Computed values

r2SCAN+rVV10 predicts that PtSe2/WSeTe bilayer has an interlayer binding energy of 16.4 meV Å⁻², an interlayer distance of 3.69 Å and an interface dipole (ID) of 0.215 eV.
r2SCAN+rVV10 predicts that In2Se3-tet/phosphorene bilayer has an interlayer binding energy of 15.1 meV Å⁻², an interlayer distance of 3.49 Å and an interface dipole (ID) of -0.0525 eV.
r2SCAN+rVV10 predicts that In2Se3-oct on ZrNI (remark: unreliable, as it has next to no gap) has an interlayer binding energy of 14.2 meV Å⁻² and an interlayer distance of 3.65 Å.
r2SCAN+rVV10 predicts that Mg(OH)2/GaSe bilayer has an interlayer binding energy of 12.5 meV Å⁻², an interlayer distance of 2.49 Å and an interface dipole (ID) of -0.124 eV.
r2SCAN+rVV10 gives LaOI on SnS2 an interlayer binding energy of 10.7 meV Å⁻², an interlayer distance of 3.60 Å and an interface dipole (ID) of -0.0487 eV.
r2SCAN+rVV10 gives HgI2/InSe bilayer an interlayer binding energy of 9.20 meV Å⁻², an interlayer distance of 3.56 Å and an interface dipole (ID) of 0.0117 eV.
r2SCAN+rVV10 predicts that CF/MoxW1−xSe2 (x = 0.25) bilayer has an interlayer binding energy of 15.1 meV Å⁻² and an interlayer distance of 3.12 Å.
r2SCAN+rVV10 predicts that PbBi2Te4/Bi2Se3 bilayer has an interlayer binding energy of 13.9 meV Å⁻², an interlayer distance of 3.46 Å and an interface dipole (ID) of -0.0726 eV.
r2SCAN+rVV10 gives PtSSe/MoxW1−xSe2 (x = 0.75) bilayer an interlayer binding energy of 16.0 meV Å⁻², an interlayer distance of 3.53 Å and an interface dipole (ID) of 0.0336 eV.
r2SCAN+rVV10 gives In2Se3-up on PbI2 an interlayer binding energy of 10.1 meV Å⁻², an interlayer distance of 3.60 Å and an interface dipole (ID) of 0.110 eV.
r2SCAN+rVV10 predicts that WSi2N4 on ZnPS3 has an interlayer binding energy of 17.3 meV Å⁻², an interlayer distance of 3.38 Å and an interface dipole (ID) of -0.0688 eV.
r2SCAN+rVV10 gives LaOCl/antimonene bilayer an interlayer binding energy of 10.1 meV Å⁻², an interlayer distance of 3.58 Å and an interface dipole (ID) of -0.103 eV.
r2SCAN+rVV10 predicts that HfSeS/In2Se3-oct bilayer has an interlayer binding energy of 13.2 meV Å⁻², an interlayer distance of 3.39 Å and an interface dipole (ID) of -0.00642 eV.
r2SCAN+rVV10 predicts that WS2/MoTeSe bilayer has an interlayer binding energy of 17.6 meV Å⁻², an interlayer distance of 3.47 Å and an interface dipole (ID) of -0.0134 eV.
r2SCAN+rVV10 predicts that BiTeI on HfSeS has an interlayer binding energy of 11.7 meV Å⁻², an interlayer distance of 3.51 Å and an interface dipole (ID) of -0.0435 eV.
r2SCAN+rVV10 predicts that SnO/BiTeI bilayer has an interlayer binding energy of 9.85 meV Å⁻², an interlayer distance of 3.94 Å and an interface dipole (ID) of -0.0322 eV.